Computed values

With DFT (PBEsol), we obtain for a single Cu adatom on Cu(100) with 25% of the surface-layer atoms replaced by Ir (remark: not checked against measurements; the adatom is partly embedded, or the surface buckles under it; the added element's arrangement is assumed) a lowest hopping diffusion barrier of 0.486 eV.